DFT results

Formula & Case & Functional & Remark & Result \\
\hline
TiBr₄* dissociation into TiBr₃* and Br* on Si-terminated C54 TiSi₂(111) with 8.8 Si adatoms per nm² & in-plane cell area 1.36 nm² & r²SCAN+rVV10//rev-vdW-DF2 & the same calculation in rev-vdW-DF2 missed its lab check on clean surfaces' barriers & E_a from the adsorbed reactant 0.28 eV; E_a,app (from the gas-phase reactant) -0.40 eV; TS energy shift, covered minus clean surface, gas-referenced 0.31 eV \\
surface reaction MoO₂Cl₂_ads → MoOCl₂_ads + O_ads on Mo(110) with 7.1 × 10¹⁴ cm⁻² of preadsorbed NH & in-plane cell area 1.12 nm² & r²SCAN+rVV10//rev-vdW-DF2 & the same calculation in rev-vdW-DF2 missed its lab check on clean surfaces' barriers; the layer rearranges into a higher form than its reference, and a lower one may exist; an adsorbed state may be short-lived; it may split as it lands; the layer has a lower arrangement that the search missed; the search may have missed a lower arrangement of the layer & E_a from the adsorbed reactant 0.44 eV \\
the reaction NH2* → NH* + H* on Si-terminated tetragonal MoSi2(112) & - & r²SCAN+rVV10//rev-vdW-DF2 & the same calculation in rev-vdW-DF2 missed its lab check & E_a from the adsorbed reactant 1.74 eV \\
bond cleavage in Ta(NH)Br₃* yielding TaNBr₃* + H* on ε-TaN(10-11) terminated by N atoms & - & optB88-vdW//rev-vdW-DF2 & the same calculation in rev-vdW-DF2 missed its lab check & E_a from the adsorbed reactant 0.61 eV \\
CH₂OH* → CH₂* + OH* on Si-terminated IrSi(011) (b < a < c) & - & rev-vdW-DF2 & this method missed its lab check & E_a from the adsorbed reactant 0.10 eV \\
reaction Cu(acac)* → Cu(CH3C(O)CHC(CH2)O)* + H* on Al-terminated θ-CuAl2(001) & acac: acetylacetonate & RPBE//rev-vdW-DF2 & the surface itself rearranges & E_a from the adsorbed reactant 1.29 eV \\
the reaction TaHI4* → TaI4* + H* on Al-terminated Al3Ta(110) & - & optB88-vdW//rev-vdW-DF2 & the same calculation in rev-vdW-DF2 missed its lab check & E_a from the adsorbed reactant 0.50 eV \\
SiHN(CH₃)₂(a) → N(CH₃)₂(a) + SiH(a) on the tungsten (110) surface & - & RPBE//rev-vdW-DF2 & - & E_a from the adsorbed reactant 0.18 eV \\
the reaction AlHCl* → AlCl* + H* on Al/Ir-terminated IrAl(110) & - & rev-vdW-DF2 & this method missed its lab check; a bond is so stretched that an adsorbate may be little more than its pieces & E_a from the adsorbed reactant 0.12 eV \\
decomposition of surface-bound CHCHCHCHCHO to surface-bound CHCHCHCCHO and hydrogen adatom on Ir(111) & - & rev-vdW-DF2 & this method missed its lab check & E_a from the adsorbed reactant 0.53 eV \\
Ru(PF₂)(PF₃)₂(a) → Ru(PF₃)₂(a) + PF₂(a) on the ruthenium (0001) surface & - & r²SCAN+rVV10//rev-vdW-DF2 & the same calculation in rev-vdW-DF2 missed its lab check & E_a from the adsorbed reactant 0.62 eV \\
decomposition of adsorbed Co(CO)(NO) to adsorbed Co(CO) and adsorbed NO on Al/Co-terminated CoAl(110) & - & rev-vdW-DF2 & this method missed its lab check; the saddle has no imaginary mode on a rigid slab & E_a from the adsorbed reactant 0.56 eV \\
the reaction Mo((CH3)3CNH)((CH3)3CN)(NH)* → Mo((CH3)3CN)(NH)* + (CH3)3CNH* on Mo/N-terminated β-Mo2N(001) & - & rev-vdW-DF2 & this method missed its lab check; the program warned about an electronic state & E_a from the adsorbed reactant 0.56 eV \\
the reaction O2* → 2 O* on Si-terminated MnP-type RhSi(011) (axes b < a < c) & - & rev-vdW-DF2 & this method missed its lab check; it probably has a faster way to split & E_a from the adsorbed reactant 0.00 eV; E_a,app (from the gas-phase reactant) -2.20 eV \\
the reaction CH3CHCHC(CH3)O* → CH3CCHC(CH3)O* + H* on Si-terminated CoSi2(111) & - & RPBE//rev-vdW-DF2 & - & E_a from the adsorbed reactant 0.55 eV; E_a,app (from the gas-phase reactant) 0.31 eV \\
loss of one H atom from adsorbed CH₃CCHCCH₂ to the Al/Rh-terminated RhAl(110) surface, leaving CH₂CCHCCH₂* and H* & - & RPBE//rev-vdW-DF2 & - & E_a from the adsorbed reactant 0.47 eV \\
the reaction PH3* → PH2* + H* on Al/Ni-terminated NiAl(110) & - & optB88-vdW//rev-vdW-DF2 & the same calculation in rev-vdW-DF2 missed its lab check & E_a from the adsorbed reactant 0.38 eV; E_a,app (from the gas-phase reactant) -0.50 eV \\
cyclo[CH₂CH₂CH₂CH₂CH₂]* → cyclo[CH₂CH₂CH₂CH₂CH]* + H* on Ni-terminated δ-Ni₂Si(100) (axes b < a < c) & - & RPBE//rev-vdW-DF2 & - & E_a from the adsorbed reactant 1.07 eV; E_a,app (from the gas-phase reactant) 1.17 eV \\
splitting of chemisorbed MoI₃ into adsorbed MoI₂ and an iodine adatom on Si-terminated Mo₃Si(110) & - & optB88-vdW//rev-vdW-DF2 & the same calculation in rev-vdW-DF2 missed its lab check & E_a from the adsorbed reactant 0.23 eV \\
the reaction Ti(CH2)(CH3)* → Ti(CH3)* + CH2* on N/Ti-terminated TiN(100) & - & r²SCAN+rVV10//rev-vdW-DF2 & the same calculation in rev-vdW-DF2 missed its lab check & E_a from the adsorbed reactant 2.25 eV \\
surface reaction SiH₂Cl₂* → SiH₂Cl* + Cl* on the Si-terminated PtSi(011) surface (axes b < a < c) & - & rev-vdW-DF2 & this method missed its lab check & E_a from the adsorbed reactant 0.43 eV; E_a,app (from the gas-phase reactant) 0.07 eV \\
CHNC(a) → CH(a) + CN(a) on the rhodium (111) surface & - & r²SCAN+rVV10//rev-vdW-DF2 & the same calculation in rev-vdW-DF2 missed its lab check; the slab's lower magnetic state isn't used & E_a from the adsorbed reactant 0.58 eV \\
loss of one H atom from adsorbed CH₂CHCH to the Ni/Si-terminated NiSi(111) surface, leaving CHCHCH* and H* & - & rev-vdW-DF2 & this method missed its lab check & E_a from the adsorbed reactant 0.84 eV \\
reaction Ti(N(CH3)2)3(Cp)* → Ti(CH3NCH2)(N(CH3)2)2(Cp)* + H* on Al-terminated Al3Ti(110) & - & r²SCAN+rVV10//rev-vdW-DF2 & the same calculation in rev-vdW-DF2 missed its lab check & E_a from the adsorbed reactant 1.27 eV; E_a,app (from the gas-phase reactant) 0.08 eV \\